Calculated properties

* Co₃GaSnS₂ [R3̄m, No. 166]: DFT (PBE) atomic volume 14.9 Å3/atom
* Os2TiGa [Fm-3m], compare: mixture: RPBE against the same mixture E_RPBE(compound) − E_RPBE(competing-phase mixture) 92 meV per atom
* Cs₂AgAs₂O₇ [Cm, No. 8]: r2SCAN meta-GGA maximum local magnetic moment 0.43 Bohr magnetons
* ullmannite-type BiIrTe: HSE06 hybrid DFT computed smallest direct gap 1.25 eV
* BePO₃F [R3, No. 146]: DD-r²SCANH offset of the lowest direct gap above the band gap computed with DD-r²SCANH 0.23 eV
* LuMg2Ir2Ga3 [P-6m2]: DFT (PBE) magnetization M 0.00 Bohr magnetons per atom
* Na₃CoF₆ (sodium hexafluorocobaltate(III)) [R3̄, No. 148]: r²SCAN+U atomic volume 13.2 Å3/atom
* Bi₂Ge₂SbTe₅ [R3̄m, No. 166]: r²SCAN+D4 computed bandgap energy 0.00 eV
* BaNiC₂ [P6̄m2, No. 187]: r²SCAN+rVV10 volumetric mass density 3.62 g cm⁻³, cohesive energy (E_coh) 5.61 eV per atom, DOS at the Fermi level 0.064 per eV per atom
* Ir₂CuSn₄P [I4̄2m, No. 121]: r2SCAN meta-GGA volumetric mass density 7.66 g cm⁻³, signed distance to the hull of all other phases (positive above) 658 meV per atom, cohesive energy (E_coh) 3.99 eV per atom, DOS at the Fermi level 0.44 per eV per atom
* BaPtH₆ [R3̄, No. 148]: r²SCAN+rVV10 volumetric mass density 5.99 g cm⁻³, signed distance to the hull of all other phases (positive above) 76 meV per atom, cohesive energy (E_coh) 3.27 eV per atom
* Cs₃CuO₃ [Cmcm, No. 63]: r2SCAN meta-GGA formation energy per atom -1.13 eV per atom
* C11b HfPd₂: DFT (PBE) formation energy per atom -0.79 eV per atom
* Na₄SiS₄ (sodium orthothiosilicate) [P4̄2₁c, No. 114]: r²SCAN+rVV10 computed bandgap energy 3.43 eV
* TaVSi [P4/nmm, No. 129]: r2SCAN meta-GGA volumetric mass density 9.92 g cm⁻³, signed distance to the hull of all other phases (positive above) -24 meV per atom, cohesive energy (E_coh) 6.40 eV per atom, DOS at the Fermi level 0.50 per eV per atom
* L21 Co₂NbGa, double counting: fixed, kelvin: 600: PBEsol+DMFT at 600 K with a fixed double counting, paramagnetic charge gap of the paramagnetic DMFT solution 0.0 eV, m*/m_band (DMFT) 2.0, coefficient of the T-linear electronic heat capacity per formula unit in DMFT 28.5 mJ/(mol K²), largest persistent on-site moment along one axis in the paramagnetic DMFT solution 0.6 Bohr magnetons, maximum instantaneous local moment along a single axis (DMFT) 1.69 Bohr magnetons
* CaMn₂N₂ [P4₂/nmc, No. 137]: r2SCAN meta-GGA magnetization M 0.00 Bohr magnetons per atom
* NaAgCrO₄ [I4̄, No. 82]: DFT (PBE) computed smallest direct gap 1.69 eV
* Al3CrO6 [R3]: r²SCANh maximum local magnetic moment 2.42 Bohr magnetons, J_s 0.00 T, magnetic energy difference ΔE = E_other − E_FM (lowest-energy other order) -2 meV per magnetic atom
* NaAs₄O₆Br [P6mm, No. 183]: rev-vdW-DF2 volumetric mass density 3.74 g cm⁻³, signed distance to the hull of all other phases (positive above) 115 meV per atom
* ReFeP [P6̄2m, No. 189], no spin: r2SCAN meta-GGA bulk modulus B_0 312 GPa
* LiFe₂Pd₄Cu [R3̄m, No. 166]: r2SCAN meta-GGA atomic volume 13.5 Å3/atom
* L12 TiPt₃: DFT (PBE) modulus of rigidity 111 GPa, tensile modulus 288 GPa
* MgClF (magnesium chloride fluoride) [P4/nmm, No. 129]: rev-vdW-DF2 formation energy per atom -2.70 eV per atom
* LiSc₂NbO₆ [Pmn2₁, No. 31]: HSE06 hybrid DFT computed smallest direct gap 5.00 eV
* Tl₆Au₅Te₆ [P1̄, No. 2]: the learned potential PET-MAD, at its own relaxed structure and not DFT's mean atomic volume of the MLFF-optimized structure 32.32 Å3/atom, formation energy ΔE_f with structures relaxed and evaluated by a machine-learned interatomic potential -0.270 eV per atom, ML-potential decomposition energy (negative if stable, all structures relaxed with the same potential) 3 meV per atom
* Cs₂SrSn₄Se₁₀ [P1, No. 1]: r²SCAN+rVV10 magnetization M 0.00 Bohr magnetons per atom
* Sr₂MgPd₂ [Immm, No. 71]: r2SCAN meta-GGA atomic volume 25.6 Å3/atom
* GdZnPO [R3̄m, No. 166]: HSE06 hybrid DFT computed bandgap energy 2.07 eV
* YPd₂Ga [Pnma, No. 62]: r2SCAN meta-GGA formation energy per atom -0.92 eV per atom
* Eu₂O₂(CO₃) [Cmcm, No. 63]: DFT (PBEsol) Hubbard-I promotion energy of an f electron into empty conduction states 8.2 eV
* CuTa₂NbS₆ [P6₃22, No. 182], no spin: r²SCAN+rVV10 formation energy per atom -1.14 eV per atom